1. clean Ru(0001) surface, Mo atom (bonded to 5 Cl, and to 3 Ru of the surface) of intact adsorbed MoCl5, coverage 0.99 per nm²: r²SCAN ΔSCF on r²SCAN+rVV10 geometries (remark: not checked against measurements; about the mean of a spin-split line; less sure for a transition metal in a compound) Mo 3d5/2 chemical shift ΔE_B referenced to Mo with 6 C neighbours in hexacarbonylmolybdenum vapour after adding the work function of the surface without the adsorbate -1.30 eV, initial-state part of the Mo 3d5/2 shift (relative to Mo bonded to 6 C in gaseous hexacarbonylmolybdenum, after adding the adsorbate-free surface's work function) 1.81 eV, final-state (screening) part of the Mo 3d5/2 shift (relative to Mo bonded to 6 C in gaseous hexacarbonylmolybdenum, after adding the adsorbate-free surface's work function) -3.11 eV
2. α-cristobalite SiO2(101) with a single-silanol density of 4.9 nm⁻², reaction O-H* + SiMeCl3 → O-SiMeCl2* + HCl (first ligand exchange), 1.63 nm² cell: HSE06-D3(BJ)//r²SCAN+rVV10 calculated thin-slab band gap including surface states before the reaction 7.75 eV, ε_HOMO of the starting slab relative to the vacuum level -9.20 eV, E_LUMO of the slab vs. vacuum (before the step) -1.44 eV, calculated gap between the highest occupied and lowest unoccupied levels of the reacted thin slab (surface states included, any gaseous product removed) 7.69 eV, E_HOMO − E_vac of the slab after the reaction step with any gaseous product removed -8.98 eV, slab LUMO energy relative to vacuum after the reaction step (any gaseous product removed) -1.29 eV
3. InGaZnO4 in a low-density amorphous state at 5.24 g/cm³, In atom (bonded to 5 O; 3.66 Å from the defect) at an O vacancy (charge 0; the missing O was bonded to 2 In and 2 Zn; nearest metals In at 1.5 Å, Zn at 2.3 Å, In at 2.3 Å, Zn at 3.3 Å and Ga at 3.4 Å): DFT (r2SCAN) (remark: such values missed their lab check, which had only other elements; a learned potential made the glass) indium-115 quadrupolar coupling C_Q 185 MHz, EFG tensor asymmetry 0.84
4. the reaction MoOF3* → MoF3* + O* on Mo(321): rev-vdW-DF2 (remark: this method puts whole depositions too far uphill) ΔE of reaction with adsorbates at infinite separation -0.24 eV
5. the reaction MoO(NH)(OH)* → MoO(OH)N* + H* on Mo/N-terminated β-Mo2N(001): rev-vdW-DF2 (remark: this method missed its lab check) activation energy from the adsorbed reactant 0.91 eV
6. a-HfO2 slab with 6.7 surface OH per nm², reaction C6H11* + H2 → C6H12 + H* at a full inhibitor layer of 3-hexyne (bound by hexyne + H* → C6H11*; 2.5 per nm²), 1.19 nm² cell, gas at 10 Pa: transition-state theory on HSE06-D3(BJ)//r²SCAN+rVV10 (remark: r2SCAN+rVV10 missed its lab check on layers' densities and losses; a higher saddle may lie on the way; one patch of a glass that a learned potential made; with estimated vibrations) log10 of the first-order rate constant for reaction of the adsorbed species, in s⁻¹, at 250 °C -15.8
7. Si(100)-(2×1):F with one F per dimer atom, etch step (*Si)2(*SiF)SiF + H2O(g) → (*Si)2(*SiF)Si(OH) + HF(g) (H2O replacing F), 1.18 nm² cell: transition-state theory on HSE06-D3(BJ)//r²SCAN+rVV10 with a CCSD(T) cluster correction (remark: r2SCAN+rVV10 missed its lab check on barriers) log10 of the forward rate per vacant site (s⁻¹) from the gas at a reactant partial pressure of 1 Torr and 25 °C -11.3, log10 of the forward rate per vacant site (s⁻¹) from the gas at a reactant partial pressure of 1 Torr and 250 °C -5.5, log10 of the forward rate per vacant site (s⁻¹) from the gas at a reactant partial pressure of 1 Torr and 600 °C -2.3, log10 of the rate constant in s⁻¹ for passage from the adsorbed state through the TS at 25 °C -9.2, log10 of the rate constant in s⁻¹ for passage from the adsorbed state through the TS at 250 °C -0.1, log10 of the rate constant in s⁻¹ for passage from the adsorbed state through the TS at 600 °C 4.8
8. Ga2O3 (amorphous), O atom (bonded to 3 Ga; 2.67 Å from the defect) at an O vacancy (charge 0; the missing O was bonded to 3 Ga; nearest metals Ga at 1.3 Å, Ga at 1.8 Å, Ga at 1.9 Å, Ga at 3.2 Å and Ga at 3.4 Å): HSE06 on r²SCAN geometries (remark: such values missed their lab check; a learned potential made the glass; includes a lasting rearrangement of the glass) ¹⁷O quadrupole coupling constant (C_Q) 6.41 MHz
9. (0001) face of beta-Si3N4 bearing 6.0 NH2 and 6.0 NH species per square nanometre, C atom (in a molecule with no bond to the surface; bonded to 2 O and C) of intact adsorbed acetic acid, coverage 0.67 per nm²: r²SCAN ΔSCF on r²SCAN+rVV10 geometries (remark: its lab check passed, but had no case like this; less sure, as electrons probably drifted into a level that the hole pulls down) C 1s XPS binding energy referred to the vacuum level of the surface before adsorption and calibrated to a single measured peak 292.92 eV
10. Al2 Ti1 in Cmmm, r2SCAN structure, axes a < c < b: PBEsol + Boltzmann transport with a constant mean free path (remark: the same calculation in r2SCAN missed its lab check) low-field Hall coefficient R_0 for H ∥ a at T = 295 K -1.46 ×10⁻¹⁰ m³/C, ordinary Hall coefficient for B ∥ b and ω_cτ ≪ 1 at 295 K (R_H < 0 for electrons) -2.15 ×10⁻¹⁰ m³/C, weak-field ordinary Hall constant at 295 K for a c-axis field (positive if hole-like) 0.195 ×10⁻¹⁰ m³/C, orientationally averaged weak-field ordinary Hall coefficient at 295 K -1.14 ×10⁻¹⁰ m³/C
11. amorphous TiO2 with 4.1 OH per nm², reaction Ru(tmm)(CO)3 → Ru(tmm)(CO)2* + CO (Ru(tmm)(CO)3 = tricarbonyl(trimethylenemethane)ruthenium) at a full inhibitor layer of 3-hexyne (bound by hexyne + H* → C6H11*; 2.7 per nm²), less one molecule per cell,, 1.46 nm² cell, gas at 10 Pa: transition-state theory on HSE06-D3(BJ)//r²SCAN+rVV10 (remark: not checked against measurements; an unconfirmed saddle; one patch of a glass that a learned potential made; the separated products may be too high; with estimated vibrations) lg(r_net / s⁻¹) per site, competing pathways excluded, T = 150 °C -13.0, lg(r_net / s⁻¹) per site, competing pathways excluded, T = 250 °C -10.7, lg(r_net / s⁻¹) per site, competing pathways excluded, T = 350 °C -9.1
12. Mo vacancy in a stack of amorphous Al2O3 between Mo(110) electrodes with 6.2 more O per nm², 4.4 Å inside the electrode from interface 1, at a site bonded to 14 Mo, 8.9×10¹³ per cm²: DFT (r2SCAN) (remark: one site in one model; not checked against measurements) formation energy at the electrode's Fermi level (against bcc Mo) 3.06 eV